First-principles data

V5Re6Si [Cmmm, No. 65] by r2SCAN meta-GGA -> density 14.16 g/cm³, mean distance to the nearest neighbour 2.599 Å, lattice constant a 4.263 Å, lattice constant b 12.79 Å, lattice constant c 6.025 Å, mean distance from the Re site to its 8 nearest neighbours 2.610 Å